DFT results

Compound	Symmetry	Case	Theory	Calculated minimum direct band gap [eV]
Al3PAs2	P3m1	(11-20) surface, 6.0 Å film	PBE0@PBE	1.777